Calculated properties

r²SCAN+rVV10 predicts that the etch step *AlCl + HCl(g) → *AlCl-Cl + H (on 1 N), where Cl is shared with Al (HCl splitting its H-Cl bond; once the site has reacted with 1 HCl) on bare AlN(10-10) (0.93 nm² cell) (remark: not checked against measurements; a barrierless path may exist; a higher saddle may lie on the way; the molecule first splits at other atoms; the saddle covers only a later part of the step) has an activation barrier (from the start of the path) of 0.34 eV and a transition-state energy (relative to the separated reactants) of -2.89 eV.
r²SCAN with semicore states gives an O atom (bonded to 3 In and 1 Zn at 2.15 to 2.20 Å) in amorphous In-Zn oxide (In:Zn = 1:1) (defect-free, quenched sample 6) (remark: such values missed their lab check; a learned potential made the glass; the sign means little, as η is near 1) a quadrupole coupling C_Q of ¹⁷O of -3.55 MHz.
rev-vdW-DF2//r²SCAN+rVV10 gives the etch step SOCl2(g) → 2 Cl (each on 1 Si) + SO (on 1 C and 1 Si) (SOCl2 breaking its S-Cl bond) on 4H-SiC(11-20), bare (1.07 nm² surface cell) (remark: not checked against measurements) a reaction energy (from the separated reactants to the product) of -3.56 eV.
r²SCAN-D4//ωB97X-D3(BJ) predicts that electron-impact ion-pair formation from gas-phase Cr(CO)5(PF3) producing Cr(CO)4(PF3)⁻ and CO⁺ (remark: not checked against measurements) has a thermochemical threshold energy at 0 K of 13.27 eV.
optB88-vdW on rev-vdW-DF2 geometries predicts that an ordered monolayer of the sulfonic acid C8H18O3S (R-SO3H → RSO3* + ½ H2, R = octyl) on unmodified platinum (111) (surface density 5 molecules per nm², 1 in each cell) (remark: not checked against measurements; includes a rearrangement of the surface) has a reaction energy per molecule (from the uncoated surface and the gas, negative if favourable) of -1.41 eV.
RPBE predicts that a single Cl atom adsorbed on clean TiC(100) (remark: not checked against measurements) has an adsorption energy from the free atom (negative if bound) of -2.314 eV.
hybrid DFT (HSE06) predicts that an As vacancy near the interface of Al2O3 on In-terminated InAs(001) (5.1 Å into the InAs from interface 1, the upper cation-terminated (001) face of InAs against Al2O3, at a site bonded to 4 In) (remark: one site in one model) has a net spin moment (charge state +1) of 0.00 μB and a shortest distance across the vacancy, In-In (charge state +1) of 3.18 Å.
rev-vdW-DF2 gives the band of the Si-O stretch of OH bonded to Hf and Si (one mode per cell) at the reacting site before the step O-HfCl3* + HCOOH → O-HfCl2(O2CH)* + HCl (earlier: HfCl4 binds at O-H and loses Cl as HCl) on SiO2(101) (α-cristobalite, 4.9 single silanols/nm²) (cell area 1.6 nm²) a mean length of the stretching bonds of 1.688 Å.